Calculated properties

Hf3TiN2 in Amm2 by r2SCAN => ΔH$_{f}$ -1.35 eV atom⁻¹
Fe$_{3}$Sb$_{2}$ in P$\bar{6}$m2, #187 by r2SCAN+rVV10 => ΔH$_{f}$ 0.17 eV atom⁻¹
CuCoSe2 in R3m by r2SCAN+rVV10 => cell volume per atom 20.1 Å3/atom
YCo4Ir in P-6m2 by r2SCAN => net spin moment 1.27 μB per atom